Simulation summary

| formula | space group | case | functional | result |
|---|---|---|---|---|
| monoclinic PdPt$_{7}$Ge$_{2}$ | Cm, monoclinic | - | MACE-MPA-0 (machine-learned potential) | ΔE$_{f}$ -0.25 eV atom⁻¹ |
| Mg5ZnO6 | P-6m2 | +1% biaxial strain in the (11-20) plane | PBEsol | calculated minimum direct band gap 2.740 eV |
| Na2Al2STeSe2 | C2 | - | r2SCAN | directionally averaged hole effective mass (harmonic mean) 1.441 mₑ |
| trigonal La$_{3}$LuO$_{6}$ | P3m1, trigonal | at 20 GPa | HSE06 | unit-cell edge length a 3.761 angstrom; lattice constant c 11.12 angstrom; ρ 8.383 g/cm3; mean NN distance 2.280 angstrom; shortest Lu–X distance (X in the first shell) 2.097 angstrom; distance from Lu to its farthest first-shell neighbor 2.210 angstrom |